Calculated properties

We ran r2SCAN meta-GGA on CoRu₂Sr₃O₉ [#2] and found that its computed gap between filled and empty bands at the mesh's k-points, which can be wider than the band gap (0 if under 0.1 eV) is 0.31 eV.